{"formula": "dimanganese nitride", "sg": "P-31m, no. 162", "case": "parallel magnetic moments", "xc": "HSE06", "calculated bandgap [eV]": 0.0}
{"formula": "Fe13Ge3", "sg": "Pm-3m", "case": "+1.5% uniaxial strain along [110], other dimensions held", "xc": "HSEsol", "calculated bandgap [eV]": 0.0}